r²SCAN+rVV10 run on trigonal LiYCdBr6 (lithium yttrium cadmium bromide) (space group P-31c, no. 163) finished: electron DOS mass mde = 0.68 mₑ, conduction-band effective DOS at 300 K = 1.4e+19 cm^-3, energy offset of the second conduction band from the first = 0.02 eV, effective mass of a hole (m*h) = 2.5 mₑ, effective hole mass for density of states calculations = 3.4 mₑ, valence band effective density of states Nv at 300 K = 1.6e+20 cm^-3